Simulation summary

1. cubic TiN (titanium nitride) [Fm-3m], [100] compression with full transverse and shear relaxation: r2SCAN meta-GGA volume change (at 0.8% compressive strain) -0.5 %, volume change (at 2% compressive strain) -1.3 %, volume change (at 4% compressive strain) -2.5 %, volume change (at 6% compressive strain) -3.6 %, volume change (at 8% compressive strain) -4.9 %, volume change (at 10% compressive strain) -5.9 %
2. Si [Fd-3m], ordered alloy formed by replacing 1 out of every 16 Si atoms with Pb, electrically neutral F-43m cell of Si₁₅Pb, tensile test along [111], fully relaxed apart from the imposed strain: r2SCAN meta-GGA volume change (at 15% tensile strain) 11.1 %, volume change (at 16.5% tensile strain) 12.1 %, volume change (at 17.5% tensile strain) 12.8 %, volume change (at 18.8% tensile strain) 13.6 %, volume change (at 20% tensile strain) 14.5 %
3. cubic GaAs (gallium arsenide) [F-43m], constant hydrostatic P = −2 GPa, (111)[11-2] shear, other σ_ij relaxed, stress and strain referenced to the state under P alone: r2SCAN meta-GGA volume change (at 21% shear strain) -0.7 %, volume change (at 24.5% shear strain) -1.0 %, volume change (at 28% shear strain) -1.3 %, volume change (at 31.5% shear strain) -1.9 %, volume change (at 35% shear strain) -2.6 %, volume change (at 38.5% shear strain) -3.3 %
4. Al2O3 [R-3c], corundum-type structure, in shear on (0001) along [1-100], other stresses relaxed: r2SCAN meta-GGA volume change (at 1.4% shear strain) 0.0 %, volume change (at 3.5% shear strain) 0.1 %, volume change (at 7% shear strain) 0.4 %, volume change (at 10.5% shear strain) 1.0 %, volume change (at 14% shear strain) 1.8 %, volume change (at 17.5% shear strain) 3.1 %
5. cubic Ni-Al compound NiAl [Pm-3m], (123)[-1-11] shear loading, all other σ_ij = 0: r2SCAN meta-GGA volume change (at 36.8% shear strain) 1.6 %, volume change (at 38.5% shear strain) 1.7 %, volume change (at 42% shear strain) 1.9 %, volume change (at 45.5% shear strain) 2.1 %
6. hexagonal TaN (tantalum nitride) [P-6m2], WC structure, uniaxial tensile stress along [0001] superimposed on a constant 2 GPa hydrostatic tension, stress and strain measured from the hydrostatically prestressed state: r2SCAN meta-GGA volume change (at 1% tensile strain) 0.7 %, volume change (at 2.5% tensile strain) 1.7 %, volume change (at 5% tensile strain) 3.5 %, volume change (at 7.5% tensile strain) 5.4 %, volume change (at 10% tensile strain) 7.3 %, volume change (at 12.5% tensile strain) 9.4 %
7. cubic InP (indium phosphide) [F-43m], stretched along [210], otherwise unconstrained: r2SCAN meta-GGA volume change (at 1% tensile strain) 0.4 %, volume change (at 2.5% tensile strain) 0.9 %, volume change (at 5% tensile strain) 1.9 %, volume change (at 7.5% tensile strain) 2.8 %, volume change (at 10% tensile strain) 3.7 %, volume change (at 12.5% tensile strain) 4.5 %
8. cubic Mo [Im-3m], one-dimensional strain normal to (100), laterally clamped: r2SCAN meta-GGA (remark: past the first instability in r2SCAN) volume change (at 30% tensile strain) 30.0 %, volume change (at 33% tensile strain) 33.0 %